Calculated properties

With MACE-MPA-0 (machine-learned potential), we obtain for TaMo2MnRu2 (I4/mmm) a bulk modulus K of 239 GPa. With DFT (PBEsol), we obtain for Y5ScN6 (C2/m) a bulk modulus K of 176 GPa. With DFT (PBEsol), we obtain for monoclinic Co5 Pt2 (C2/m, no. 12) a bulk modulus K of 248 GPa. Calculations on hexagonal Ba1 Br1 I1 (P-62m, no. 189) with AM05 yield a bulk modulus K of 28 GPa. With DFT (PBEsol), we obtain for tetragonal Co2 Ge1 Mg2 (P4/mbm, no. 127) a bulk modulus K of 112 GPa. With PET-OMAD-S+D3(BJ) (machine-learned potential), we obtain for Zn5In2Te6Se2 (Cm) a bulk modulus K of 44 GPa. Calculations on tetragonal Al3 Nb1 Rh2 (P4/mmm, no. 123) with DFT (PBEsol) yield a bulk modulus K of 186 GPa. With DFT (PBEsol), we obtain for orthorhombic Ca2 Ni1 Pd1 Sr6 (Amm2, no. 38) a bulk modulus K of 18 GPa.